a-InGaZnO4 (cooling rate 270 K/ps), Zn atom (bonded to 4 O; 3.89 Å from the defect) at an O vacancy holding one H (charge -1; as H on metal; the missing O was bonded to 1 In, 1 Ga and 2 Zn; nearest metals Zn at 1.8 Å, In at 2.0 Å, Ga at 2.2 Å, Zn at 2.3 Å and In at 3.4 Å) / r²SCAN (remark: not checked against measurements; a learned potential made the glass; it may ionize in a larger cell; metals trap two of the electrons, and in HSE06 such forms are almost never as stable as charge +1; includes a lasting rearrangement of the glass; without the cell's charged background, about 0.2 eV higher per unit of positive charge; with the core hole its sign may differ) / initial-state Zn 1s core-level binding energy shift relative to the Zn average in the defect-free film: 0.01 eV / ΔE_B(Zn 1s, initial state) with respect to the same site in the defect-free cell: -0.15 eV